DFT results

formula & system & theory & remark & result \\
\hline
a free-standing (100) film of 12 cation layers cut from tetragonal (P42/nmc) HfO2 & indexed on a 3.6 × 3.6 × 5.2 Å cell, bare & r2SCAN+rVV10 & not checked against measurements; it may have no barrier to the lower form; only metastable & average bond length of 2-fold coordinated O at the surface with the higher vacuum level 2.05 Å; mean Bader charge on O atoms coordinated to 2 cations on the higher-vacuum-level face -1.27 e; average bond length of 3-fold coordinated O at the surface with the higher vacuum level 2.15 Å; mean Bader charge on O atoms coordinated to 3 cations on the higher-vacuum-level face -1.31 e \\
freestanding Hf$_{0.5}$Zr$_{0.5}$O$_{2}$ membrane with (111) faces and 5 cation layers, derived from the polar oIII polymorph (Pca2_1) & polar axis c, Hf and Zr in alternate planes, with 1 × (O²⁻ added on the positive face and O²⁻ taken off on the negative face) per 45 Å² cell & r2SCAN+rVV10 & not checked against measurements; it may have no barrier to the lower form; only metastable & mean M–(μ_2-O) bond distance on the face with positive bound charge 1.99 Å; avg. Bader charge of O (CN = 2, +P surface) -1.23 e; mean M–(μ_3-O) bond distance on the face with positive bound charge 2.14 Å; avg. Bader charge of O (CN = 3, +P surface) -1.33 e \\
freestanding ZrO$_{2}$ membrane with (101) faces and 8 cation layers, derived from the polar oIII polymorph (Pca2_1) & 1×2 slab, polar c axis, OH⁻ and H⁺ adsorbed on the positive and negative faces respectively, 1 of each per 74 Å² cell & r2SCAN+rVV10 & not checked against measurements & mean cation–O bond length for 2-coordinate O on the negatively polarized surface 1.99 Å; ⟨q$_{Bader}$⟩ of O bound to 2 cations at the P− face -1.24 e; mean cation–O bond length for 3-coordinate O on the negatively polarized surface 2.15 Å; ⟨q$_{Bader}$⟩ of O bound to 3 cations at the P− face -1.32 e; ⟨d(M–OH)⟩ for μ_2-OH on the P− face 2.25 Å; average Bader charge of OH coordinated to 2 cations on the negatively polarized surface -0.72 e \\